Computed values

[r2SCAN molecular dynamics] clean Si(100)-p(2×2) buckled-dimer surface after addition of 6.8 Br atoms per nm², recoil ejection of Br from the surface, kick along the outward normal to the Br atom, which has 1 Br-Si bond to the surface and is outermost, 1.18 nm² cell at 0 K, one trajectory after a recoil of 4.868 eV: Br rise (t = 16.15 fs) = 0.53 Å, Br rise (t = 34.85 fs) = 1.06 Å, Br rise (t = 53.53 fs) = 1.50 Å, Br rise (t = 81.35 fs) = 2.00 Å, Br rise (t = 121.1 fs) = 2.53 Å
[r2SCAN ΔSCF on r2SCAN+rVV10 geometries] pristine ruthenium (0001) substrate, F atom (in F5Mo; bonded to Mo) of the adsorbed product of the step MoF6 → MoF5* + F*, coverage 0.99 per nm² (remark: its lab check passed, but had no case like this; the product may have lower forms): F 1s XPS peak position on a Fermi-referenced binding-energy scale calibrated with one measured line = 683.87 eV
[transition-state theory on CCSD(T)//PBE0-D3(BJ)] gas-phase reaction BMe3 + H2O → BMe2(OH) + CH4 (remark: not checked against measurements; the barrier from the reactants' complex may be much higher): log10 of the effective first-order rate constant in s⁻¹ for 100 Pa of coreactant at 200 °C = -8.4, log10 of the effective first-order rate constant in s⁻¹ for 100 Pa of coreactant at 300 °C = -6.5, log10 of the effective first-order rate constant in s⁻¹ for 100 Pa of coreactant at 400 °C = -5.1
[HSE06 on r2SCAN geometries] amorphous InGaZnO4 of low density (5.53 g/cm³), H atom (neighbours In at 1.94 Å (which has 4 O), In at 1.97 Å (5 O), In at 2.18 Å (4 O); nearest O at 2.46 and 2.47 Å) at an O vacancy holding one H (charge -1; as H on metal; the missing O was bonded to 3 In and 1 Zn; nearest metals In at 1.7 Å, Zn at 2.0 Å, In at 2.5 Å, In at 2.7 Å and In at 2.8 Å) (remark: such values missed their lab check, which had only other elements; a learned potential made the glass; it may ionize in a larger cell; metals trap two of the electrons, and in HSE06 such forms are almost never as stable as charge +1; the sign means little, as η is near 1): ²H quadrupole coupling C_Q (eQV_zz/h) = 0.024 MHz, electric-field-gradient (EFG) asymmetry η = 0.90
[LDA] Hf0.5Zr0.5O2 (polar orthorhombic, Pca2_1) co-doped with La on 12.5% and Ge on 6.25% of cation sites, with charge-compensating vacancies on 3.12% of the O sublattice, stress-free, one quasi-random Hf13Zr13La4Ge2O62 cell, single domain, axis 1 the long one and 3 along the polarization as counted from fluorite (remark: not checked against measurements; the polar phase is strongly distorted): stiffness matrix element C44 = 55 GPa, stiffness matrix element C55 = 45 GPa, stiffness matrix element C66 = 85 GPa
[rev-vdW-DF2] surface ring cyclo[CCHCHCHCH] on Si-terminated PtSi(011) (in the setting with b < a < c): adsorbate net charge from Bader charge analysis = -1.15 e, work-function difference between the surface with and without the adsorbate, one adsorbate per 1.58 nm² = -0.38 eV, wavenumber of the stiffest harmonic adsorbate mode = 3131 cm⁻¹
[harmonic transition-state theory on r2SCAN+rVV10//rev-vdW-DF2] surface decomposition of MoOBr3* to MoOBr2* + Br* on the Si termination of Mo3Si(110) (remark: the same calculation in rev-vdW-DF2 missed its lab check on barriers; no saddle, as the path falls straight to the products): log₁₀ of the forward rate constant kf (s⁻¹) at 200 °C = 12.4, log₁₀ of the forward rate constant kf (s⁻¹) at 300 °C = 12.5, log₁₀ of the forward rate constant kf (s⁻¹) at 400 °C = 12.6, log10 kb (s⁻¹ per site, unit coverages) at 300 °C = 10.0
[B2GP-PLYP-D3(BJ)//ωB97X-D3(BJ)] the gas-phase dissociative electron attachment e⁻ + In(MeCp)Me → InMe⁻ + MeCp (remark: not checked against measurements): thermodynamic threshold (T = 0 K) = 1.08 eV
[RPBE//r2SCAN+rVV10] hydroxylated monoclinic-phase HfO2 (-111), OH site density 2.3 per nm² terminal plus 2.3 per nm² bridging, reaction O-Hf(NEtMe)3* + OH → O-Hf(NEtMe)2(OH)* + NEtMe (ligand's substitution by a radical; following O-H* + Hf(NEtMe)4 → O-Hf(NEtMe)3* + HNEtMe; the grafted Hf is bonded to two O of the surface), 1.31 nm² cell (remark: not checked against measurements): reaction energy from separated reactants to separated products = -3.02 eV, reaction energy for the lowest-energy site found, between separated reactants and separated products = -2.92 eV
[ωB97M-V//ωB97X-D3(BJ)] gaseous TaOBr, name: bromooxotantalum (remark: not checked against measurements; a ground state's spin is unsure): vertical ionization energy = 8.11 eV, adiabatic ionization energy = 7.86 eV, vertical electron affinity (VEA) = 1.86 eV, AEA = 1.96 eV
[HSE06] 4H-SiC in #186, Ti-for-Si substitution adjacent to a C monovacancy, 4H polytype, charge +1, spin 1/2, on the hexagonal site of C and the quasi-cubic site of Si, about Cs symmetry, nucleus: C with 4 Si at 1.87 to 1.93 Å, 2.87 Å from the atom with the most spin: principal ¹³C hyperfine coupling constant of smallest magnitude = 30.5 MHz, ¹³C hyperfine principal value A2 (intermediate in magnitude) = 31.4 MHz, A(¹³C) principal value (largest in magnitude) = 50.1 MHz, core-polarization correction to the ¹³C Fermi-contact hyperfine coupling = -6.05 MHz
[r2SCAN+rVV10//rev-vdW-DF2] reaction MoCp(CO)2(NO)* → Mo(cyclo[CCHCHCHCH])(CO)2(NO)* + H* on Mo(110) precovered with 1.7 (Cp) per nm², 1.75 nm² cell (remark: the same calculation in rev-vdW-DF2 missed its lab check on clean surfaces' barriers; an adsorbed state may be short-lived; it may split as it lands; the barrier may be too high, as the path starts above the reactants' lowest state): activation energy from the adsorbed reactant = 2.30 eV
[r2SCAN] As-doped 4H-SiC (P6₃mc, 1.3×10²¹ cm⁻³, 2.78% of C sites substituted), periodic array of neutral dopants, site beside 4 Si (hexagonal), at the undoped r2SCAN lattice, site symmetry 3m, no spin-orbit coupling (remark: not checked against measurements; another form is close in energy, and other methods may prefer it): dopant-induced VB edge shift (host-core reference) = 0.090 eV, unfolded spectral weight of the valence band maximum = 85 %, projection of the VBM state onto As = 10 %, ΔEC on doping (host-core aligned) = -0.135 eV, unfolded weight at the conduction band edge Ec = 97 %, As character of the CBM = 2.5 %
[LAK] H on O's site in a stack of amorphous HfO2 between W(110) electrodes with 6.2 more O per nm², 1.3 Å from the electrode's outer plane at interface 1, at a site bonded to 1 Hf + 2 W, 8.8×10¹³ per cm² (remark: one site in one model): defect-to-electrode electron transfer (Bader charge analysis) = 0.54, Bader charge of the H atom = -0.59 e
[r2SCAN+rVV10] one Cr atom on free-standing monolayer 1H-MoS2 with two S vacancies, one in each face and as close as they can be, at the transition state for passing through (remark: the top is a crossing of two electronic states): atom-to-midplane distance of the sheet = 0.30 Å, Bader charge on the Cr atom = 0.24 e, Hirshfeld spin population of Cr, N↑ − N↓ = 0.64 μB, total magnetisation = 0 μB, closest Cr–Mo distance = 2.04 Å, closest Cr–S distance = 2.58 Å
[r2SCAN ΔSCF on r2SCAN+rVV10 geometries] bare Rh(111), surface Rh atom (bonded to 9 Rh, and to Cl and Al of the adsorbate; 0.1 Å above the adsorbate-free surface's top heavy atom) beside intact adsorbed AlMeCl2, coverage 1.01 per nm² (remark: its lab check passed, but had no case like this): Rh 3d5/2 XPS peak position on a Fermi-referenced binding-energy scale calibrated with one measured line = 306.99 eV, Rh 3d5/2 CLS relative to the substrate component = -0.23 eV, initial-state contribution to the Rh 3d5/2 core-level shift relative to the substrate peak = -0.32 eV, final-state (screening) contribution to the Rh 3d5/2 binding energy shift from the substrate line = 0.09 eV
[PBE0-D3(BJ)//ωB97X-D3(BJ)] the gas-phase addition MoOF4 + N2H4 → Mo(NH2NH)(OH)F4 (remark: not checked against measurements): activation enthalpy at 298 K relative to the separated reactants on the singlet surface = 48.1 kJ mol⁻¹
[transition-state theory on PBEsol with r2SCAN+rVV10's prefactor] Cu adatom (single) on Cu(111), top layer Cu_3Ge in composition (remark: not checked against measurements; the added element's arrangement is assumed): rate constant k_hop(25 °C) per path, easiest direction = 1.3e+10 s⁻¹, rate constant k_hop(100 °C) per path, easiest direction = 3.5e+10 s⁻¹
[PBEsol] OH/H-terminated Ge(100)-(2×1) (one of each per dimer, all OH on the same side of the dimer row), band of the Hf-N stretch of N bonded to two C and Hf (mixed with the rock of CH3 bonded to C; rock of CH3 bonded to N; the highest in wavenumber of 3 such; one mode per cell) at the reacting site after the step O-H* + Hf(NEtMe)4 → O-Hf(NEtMe)3* + HNEtMe, 1.3 nm² cell (remark: the product may have lower forms): avg. bond length (stretching bonds) = 2.016 Å
[rev-vdW-DF2] Cu* + AlH3Cl* → CuH* + AlH2Cl* on Al-terminated θ-CuAl2(001) (remark: this method missed its lab check; the surface itself rearranges; the saddle has no imaginary mode on a rigid slab): activation barrier with respect to the separately adsorbed reactants = 0.26 eV
[B3LYP-D4/C-PCM with no outer waters] monocation [Mn(NH3)3(OH)(H2O)]⁺ in water solution, trigonal bipyramidal, sextet: r(O–H) for the most positive H = 0.970 Å, ZPVE = 386.7 kJ mol⁻¹, CN_Mn = 5
[r2SCAN+rVV10] germanium-doped tetragonal ZrO2 (P42/nmc) at 12.5% cation substitution, dopants stacked in consecutive adjacent cation planes normal to the polar structure's c axis, stress-free, Zr28Ge4O64 cell (remark: not checked against measurements): shortest cell edge in the pseudocubic setting = 5.030 Å, intermediate pseudocubic lattice parameter = 5.066 Å, longest pseudocubic axis = 5.207 Å
[ωB97X-D3(BJ)] gaseous ZrCl2(OMe)2⁺, doublet, cation of: dichlorodimethoxozirconium: r(Zr-Cl) (center to ligand) = 2.301 Å, shortest centre–ligand Zr–O bond distance = 1.845 Å, longest Zr–O distance from the central atom to a ligand = 2.185 Å, angle subtended at Zr by two Cl atoms = 115 degrees, minimum Cl-Zr-O angle = 102 degrees, widest Cl–Zr–O angle = 114 degrees
[LAK on r2SCAN geometries] amorphous In-Ga-Zn oxide (In:Ga:Zn = 1:2:1), O atom (bonded to 1 In and 2 Ga at 1.89 to 2.10 Å), defect-free, quenched sample 1 (remark: such values missed their lab check; a learned potential made the glass): oxygen-17 quadrupolar coupling C_Q = 4.50 MHz
[r2SCAN] amorphous In-Ga-Zn oxide (In:Ga:Zn = 2:1:2), O atom (bonded to 1 In, 1 Ga and 1 Zn; 2.89 Å from the defect) at an O vacancy (charge 0; the missing O was bonded to 1 In, 1 Ga and 2 Zn; nearest metals Zn at 1.6 Å, Ga at 1.8 Å, Zn at 1.8 Å, In at 2.9 Å and Zn at 3.4 Å) (remark: such values missed their lab check; a learned potential made the glass): oxygen-17 quadrupolar coupling C_Q = 4.94 MHz, electric-field-gradient (EFG) asymmetry η = 0.36
[PBEsol] 3-atom Pt cluster on hydroxylated α-Al2O3(0001), with 15.3 bridging OH per nm², lowest form found, unreacted with the surface (remark: the same calculation in r2SCAN+rVV10 missed its lab check; the program warned about an electronic state): energy per atom to break the cluster up completely into isolated adatoms on the surface = 1.36 eV, single-atom removal energy, referenced to an isolated adatom on the surface = 2.38 eV, formation energy per atom with respect to bulk metal = 2.85 eV, average binding energy per atom of the supported cluster, free-atom reference (positive = bound) = 3.57 eV
[r2SCAN on r2SCAN+rVV10 geometries] Si30B8O72 model of borosilicate glass with four B for every 15 Si, reaction Si-O + HF → Si-F + H-O of one molecule with one Si-O bond, mean over 3 typical bonds (remark: barely checked against measurements; the glass is a bond-switching model; probably about 0.2 eV too low, to judge by coupled cluster on molecules): ΔE‡ (relative to the separated gas molecule and glass) = 1.08 eV, activation energy relative to the molecule's lowest-energy state next to the bond = 1.38 eV
[ωB97M-V//ωB97X-D3(BJ)] gas-phase dissociative ionization e⁻ + Si(OMe)2(OtBu) → Si(OMe)2 + OtBu⁺ (rearranged) + 2 e⁻ (remark: not checked against measurements): thermodynamic threshold (T = 0 K) = 8.53 eV
[r2SCAN] O-vacancy center plus extra H in the near-interface region of the Si4O5N2/Si(001) structure, 0.3 Å into the amorphous Si4O5N2 from interface 1 (remark: one site in one model; its depth differs with its charge; not checked against measurements): binding energy referenced to a single H atom in vacuum (n-type limit with EF at the Si CBM, positive for exothermic binding) = 1.98 eV
[r2SCAN-D4//ωB97X-D3(BJ)] electron-induced ion-pair dissociation of gaseous MoCl(CO)5 into CO⁺ and MoCl(CO)4⁻ (remark: not checked against measurements): thermodynamic threshold (T = 0 K) = 11.44 eV
[r2SCAN] Y-substituted polar orthorhombic ZrO2 with Y on 6.25% of cation sites and 1.56% of the O sites vacant to compensate it, (001) film at -2% biaxial strain, one quasi-random Zr30Y2O63 cell, single domain, axis 1 the long one and 3 along the polarization as counted from fluorite (remark: not checked against measurements; functionals disagree widely): d33,f (clamped film, out-of-plane) = -1.70 pm/V
[r2SCAN with semicore states] amorphous indium gallium zinc oxide with an atomic ratio of In:Ga:Zn = 1:3:6, O atom (bonded to 1 Ga and 3 Zn at 1.86 to 2.27 Å), defect-free, quenched sample 2 (remark: such values missed their lab check; a learned potential made the glass): oxygen-17 quadrupolar coupling C_Q = 2.44 MHz